Computed values

At the DFT (r2SCAN) level, Yb2Pt2Pb [P4/mbm] shows a reflectance (450 nm) of 55 %, a reflectance (550 nm) of 54 %, a reflectance (633 nm) of 56 % and a reflectance (650 nm) of 57 %. According to DFT (r2SCAN), SnCa [I4/mmm] has an absorption of a small sphere in water (400 to 700 nm) of 19 μm²/μm³ and an absorption of a small sphere in water (700 to 1350 nm) of 5.4 μm²/μm³. According to DFT (r2SCAN), MgZnPbAs2 [P3m1] has an electrons per atom (filled shells, Zn 3d) of 10, a band centre from the valence band top (filled shells, Zn 3d) of -7.68 eV, an electrons per atom (filled shells, Pb 6s) of 1.9, a band centre from the valence band top (filled shells, Pb 6s) of -8.19 eV, an electrons per atom (filled shells, Pb 6p) of 1.7 and an electrons per atom (filled shells, As 4s) of 1.8. At the DFT (r2SCAN) level, Au2Pd9Fe [P4/mmm] shows a mean Bader basin volume (Fe) of 10.6 Å³, a mean Bader basin volume (Pd) of 15.2 Å³ and a mean Bader basin volume (Au) of 17.3 Å³.